Calculations on monoclinic MgAl$_{2}$Se$_{2}$S$_{2}$ in #5 with LDA yield a harmonic mean of the directional hole effective masses of 1.034 mₑ.
With HLE17, we obtain for tetragonal MgC$_{2}$ in #136 (under biaxial strain of +3% in the (100) plane) (remark: doubtful) a harmonic mean of the directional hole effective masses of 2.124 mₑ.
Calculations on orthorhombic Ag$_{2}$GeS$_{2}$Te in #36 with r2SCAN yield a harmonic mean of the directional hole effective masses of 0.231 mₑ.
In experiments on unstrained SiC (alpha, wurtzite, P63mc), the hole mass is 1 m_e (300 K). Calculations on 8H-SiC in #186 ((11-20) biaxial strain, ε$_{∥}$ = -2.4%, ε$_{⊥}$ = 0) with WC yield a harmonic mean of the directional hole effective masses of 0.595 mₑ.
Calculations on CS2 in P42/mnm (+2.25% biaxial strain in the (001) plane) with mBEEF (remark: doubtful) yield a harmonic mean of the directional hole effective masses of 1.437 mₑ.
Calculations on tetragonal LaCuOS in #129 (using the LaCuOSe cell parameters) with LDA yield a harmonic mean of the directional hole effective masses of 0.803 mₑ.
Calculations on monoclinic C$_{4}$H$_{2}$N$_{4}$S$_{4}$ in #15 with r2SCAN+D3(BJ)-ATM (remark: doubtful) yield a harmonic mean of the directional hole effective masses of 3.322 mₑ.
With PBEsol, we obtain for rhombohedral ZnHfO$_{3}$ in #148 (remark: doubtful) a harmonic mean of the directional hole effective masses of 1.606 mₑ.